Simulation summary

non-crystalline InGaZnO4, O atom (bonded to 1 In and 2 Ga; 3.09 Å from the defect) at interstitial H (charge -1; as H on metal; nearest metals Ga at 1.8 Å, In at 2.0 Å, Zn at 2.3 Å, Ga at 2.9 Å and In at 3.2 Å) by LAK on r²SCAN geometries (remark: such values missed their lab check; a learned potential made the glass; usually not the lowest form at this charge; includes a lasting rearrangement of the glass) -> C_Q (e²qQ/h) of ¹⁷O 3.64 MHz
amorphous In-Ga-Zn oxide (In:Ga:Zn = 4:2:3), O atom (neighbours Zn at 1.92 Å (which has 3 O), Ga at 2.10 Å (5 O), In at 2.10 Å (5 O), In at 2.58 Å (6 O); 3.3 Å from the defect) at an O vacancy (charge 0; the missing O was bonded to 1 In, 1 Ga and 1 Zn; nearest metals Ga at 1.5 Å, In at 1.7 Å, Zn at 2.3 Å, In at 3.2 Å and Zn at 3.4 Å) by r²SCAN (remark: such values missed their lab check; a learned potential made the glass) -> C_Q (e²qQ/h) of ¹⁷O 1.69 MHz, η (EFG) 0.38
a-InGaZnO (In:Ga:Zn = 1:2:1), O atom (bonded to 1 In, 1 Ga and 1 Zn; 3.37 Å from the defect) at an O vacancy holding one H (charge -1; as H on metal; the missing O was bonded to 1 In, 2 Ga and 1 Zn; nearest metals Ga at 1.6 Å, In at 1.8 Å, Ga at 2.1 Å, Zn at 2.6 Å and Zn at 3.6 Å) by HSE06 on r²SCAN geometries (remark: such values missed their lab check; a learned potential made the glass; metals trap two of the electrons, and in HSE06 such forms are almost never as stable as charge +1) -> C_Q (e²qQ/h) of ¹⁷O 4.93 MHz